Calculated properties

Pb2BiO4Cl (space group P4mm)
functional: HSE06+D3
calculated band gap: 1.28 eV